Calculated properties

crystal & system & method & remark & result \\
\hline
silicon (100)-(2×1) with a single fluorine on each dimer atom & etch step (*Si)2SiF2 + HF(g) → (*Si)SiF3 + *SiH (HF breaking the Si-Si back bond; once the site has reacted with 1 F2), 1.18 nm² slab cell & r2SCAN+rVV10 & not checked against measurements & initial-state adsorption energy E$_{ads}$ (negative values indicate binding) -0.37 eV; reaction energy from the separated reactants to the product -1.34 eV \\
SiO$_{2}$(101) surface (α-cristobalite) bearing 4.9 OH/nm² as single silanols & reaction O-Mo(NtBu)2(NMe2)* + H → O-Mo(NtBu)2* + HNMe2 (ligand's removal by a hydrogen atom; following O-H* + Mo(NtBu)2(NMe2)2 → O-Mo(NtBu)2(NMe2)* + HNMe2; the grafted Mo is bonded to one O of the surface), in-plane supercell area 1.63 nm² & rev-vdW-DF2//r2SCAN+rVV10 & not checked against measurements; the surface has already gained unpaired spins & binding energy before reaction (negative if bound) -0.93 eV \\